- amorphous InGaZnO₄ quenched at 3 K/ps, O atom (bonded to 2 Ga and 1 Zn; 2.86 Å from the defect) at an O vacancy (charge 0; the missing O was bonded to 1 In, 1 Ga and 2 Zn; nearest metals Ga at 1.6 Å, Zn at 1.9 Å, Zn at 2.5 Å, In at 2.5 Å and Ga at 3.5 Å): r²SCAN (remark: such values missed their lab check; a learned potential made the glass) quadrupole coupling C_Q of ¹⁷O 4.16 MHz, field-gradient asymmetry η 0.45